DFT results

Calculations on AgAl$_3$ (space group P-6m2) with vdW-DF2 yield a density of states within about 0.2 eV of the Fermi energy of 0.336 states/eV per atom and a mean Fermi velocity ⟨v$_F$⟩ of 10.78 10⁵ m/s.